{"compound": "CoSi", "space_group": "P213", "system": "isolated 2.41 nm thick (100) slab, 44 atomic layers, both faces Co/Si-terminated and cut 0.87 Å above the next Co/Si layer", "method": "PBEsol + non-self-consistent spin-orbit coupling on rescaled r²SCAN geometries", "remark": "functionals differ widely on its moments", "density of states at the Fermi level [states/(eV atom)]": 0.378}
{"compound": "RhSi", "space_group": "Pnma", "system": "random vacancies on the Rh sublattice, 12.0 per 100 lattice sites, or 24% of the Rh sites", "method": "LDA on PBEsol geometries", "density of states at the Fermi level [states/(eV atom)]": 0.34}
{"compound": "Ir", "space_group": "Fm-3m", "system": "free-standing 0.27 nm thick (110) film, 2 atomic layers", "method": "r2SCAN meta-GGA", "density of states at the Fermi level [states/(eV atom)]": 0.930}
{"compound": "Mo", "space_group": "Im-3m", "system": "isolated 4.01 nm thick (110) slab, 18 atomic layers", "method": "RPBE on rescaled r²SCAN geometries", "density of states at the Fermi level [states/(eV atom)]": 0.668}
{"compound": "TaSi2", "space_group": "P6222", "system": "random vacancies on the Ta sublattice, 5.8 per 100 lattice sites, or 17% of the Ta sites", "method": "r²SCAN on PBEsol geometries", "density of states at the Fermi level [states/(eV atom)]": 0.27}
{"compound": "Mo2N", "space_group": "I41/amd", "system": "randomly placed Cl atoms on N sites, 6.2 per 100 lattice sites, or 19% of the N sites", "method": "GGA-PBEsol", "remark": "the perfect host distorts too; even the perfect host changes shape in PBEsol, so it may not keep this structure; a cell changed shape, which a film might not allow; not fully relaxed", "density of states at the Fermi level [states/(eV atom)]": 0.62}
{"compound": "NiAl", "space_group": "Pm-3m", "system": "freestanding 1.71-nm-diameter nanowire oriented along the [100] direction, 56 atoms per repeat, as Al28Ni28", "method": "RPBE on rescaled r²SCAN geometries", "density of states at the Fermi level [states/(eV atom)]": 0.565}
{"compound": "Mo3Al", "space_group": "Pm-3n", "system": "random vacancies on the Al sublattice, 12.0 per 100 lattice sites, or 48% of the Al sites", "method": "LDA on PBEsol geometries", "density of states at the Fermi level [states/(eV atom)]": 0.84}
{"compound": "MoSi2", "space_group": "I4/mmm", "system": "isolated 0.78 nm thick (001) slab, 6 atomic layers, both faces Si-terminated and cut 1.29 Å above the next Mo layer, with 9.7 Cl atoms/nm² adsorbed in an ordered layer on the top face", "method": "RPBE on rescaled r²SCAN geometries", "electronic density of states D(EF) per atom of the conducting material [states/(eV atom)]": 0.661}
{"compound": "Ru2Al3", "space_group": "I4/mmm", "system": "random vacancies on the Ru sublattice, 3.0 per 100 lattice sites, or 8% of the Ru sites", "method": "GGA-PBEsol", "density of states at the Fermi level [states/(eV atom)]": 0.31}
{"compound": "Al3Li", "space_group": "Pm-3m", "system": "randomly placed Al vacancies, 5.8 per 100 lattice sites, or 8% of the Al sites", "method": "r²SCAN on PBEsol geometries", "density of states at the Fermi level [states/(eV atom)]": 0.33}
{"compound": "W2N", "space_group": "I41/amd", "system": "randomly placed H atoms on N sites, 6.2 per 100 lattice sites, or 19% of the N sites", "method": "r²SCAN on PBEsol geometries", "density of states at the Fermi level [states/(eV atom)]": 0.42}
{"compound": "Ru", "space_group": "P63/mmc", "system": "free-standing 1.15 nm diameter [10-10] nanowire, 36 atoms per repeat", "method": "r2SCAN meta-GGA", "remark": "magnetic here, unlike the bulk, perhaps spuriously; functionals differ widely on its moments", "density of states at the Fermi level [states/(eV atom)]": 1.13}
{"compound": "Co", "space_group": "Fm-3m", "system": "freestanding 0.46-nm-diameter nanowire oriented along the [110] direction, 4 atoms per repeat", "method": "GGA-PBEsol", "density of states at the Fermi level [states/(eV atom)]": 1.50}
{"compound": "Ta", "space_group": "Im-3m", "system": "free-standing 2.34 nm thick (110) film, 10 atomic layers", "method": "RPBE on rescaled r²SCAN geometries", "density of states at the Fermi level [states/(eV atom)]": 1.38}
{"compound": "RuAl", "space_group": "Pm-3m", "system": "isolated 0.78 nm thick (111) slab, 9 atomic layers, both faces Al-terminated, with 6.5 O atoms/nm² adsorbed in an ordered layer on the top face", "method": "r2SCAN meta-GGA", "electronic density of states D(EF) per atom of the conducting material [states/(eV atom)]": 0.471}
{"compound": "TaC", "space_group": "Fm-3m", "system": "randomly placed Si atoms on Ta sites, 12.0 per 100 lattice sites, or 24% of the Ta sites", "method": "LDA on PBEsol geometries", "density of states at the Fermi level [states/(eV atom)]": 0.28}
{"compound": "NiSi2", "space_group": "Fm-3m", "system": "isolated 2.87 nm thick (100) slab, 21 atomic layers, both faces Si-terminated", "method": "PBEsol on rescaled r²SCAN geometries", "density of states at the Fermi level [states/(eV atom)]": 0.301}
{"compound": "PtSi", "space_group": "Pnma", "system": "freestanding 0.44-nm-diameter nanowire oriented along the [001] direction, 6 atoms per repeat, as Pt3Si3", "method": "PBEsol on rescaled r²SCAN geometries", "remark": "partly reconstructed from the ideal cut", "smeared DOS at EF (Fermi level inside the gap) [states/(eV atom)]": 0.0008}
{"compound": "WC", "space_group": "P-6m2", "system": "isolated 1.75 nm thick (11-20) slab, 12 atomic layers", "method": "RPBE on rescaled r²SCAN geometries", "remark": "functionals differ widely on its moments; another spin state competes", "density of states at the Fermi level [states/(eV atom)]": 0.258}
{"compound": "TiSi2", "space_group": "Fddd", "system": "isolated 1.98 nm thick (111) slab, with a the shortest axis and c the longest, 32 atomic layers, both faces Si-terminated and cut 0.28 Å above the next Si layer", "method": "r2SCAN meta-GGA", "remark": "partly reconstructed from the ideal cut", "density of states at the Fermi level [states/(eV atom)]": 0.427}
{"compound": "TaN", "space_group": "Fm-3m", "system": "randomly placed Al atoms on Ta sites, 12.0 per 100 lattice sites, or 24% of the Ta sites", "method": "GGA-PBEsol", "remark": "the perfect host distorts too", "density of states at the Fermi level [states/(eV atom)]": 0.26}
{"compound": "Pt", "space_group": "Fm-3m", "system": "freestanding 0.44-nm-diameter nanowire oriented along the [111] direction, 7 atoms per repeat", "method": "RPBE on rescaled PBEsol geometries", "density of states at the Fermi level [states/(eV atom)]": 2.60}
{"compound": "Al", "space_group": "Fm-3m", "system": "randomly distributed O interstitials, 2.9 per 100 lattice sites", "method": "LDA on PBEsol geometries", "density of states at the Fermi level [states/(eV atom)]": 0.39}